Simulation summary

Task: estimate the r²SCAN+rVV10 result for the etch step (*Si)SiF3 + HF(g) → *SiH + SiF4(g) (HF breaking the last Si-Si back bond; once the site has reacted with 2 F2) on Si(100)-(2×1), with one F on each dimer atom (1.18 nm² cell).
Answer: Si-H distance of the newly formed bond in the product 1.48 Å